HSE06 ΔSCF on r²SCAN+rVV10 geometries run on monoclinic HfO₂(001) after amination, with bridge-bonded NH₂ at 3.8 nm⁻² and bridge-bonded OH at 3.8 nm⁻², surface Hf atom (bonded to 5 O and N, and to O of the adsorbate; 1.2 Å below the adsorbate-free surface's top heavy atom; one of 2 alike) beside reacted HCOOH (split into CHO2 (on Hf) and H (on N)), 0.95 nm⁻² coverage (remark: its lab check passed, but had no case like this; the surface is metastable, as it has a lower form; its calibration, in a metal, may not carry over; other products may be lower; less sure for a transition metal in a compound) finished: BE(Hf 4f7/2) relative to E_vac of the surface prior to adsorption (single-line experimental calibration) = 20.76 eV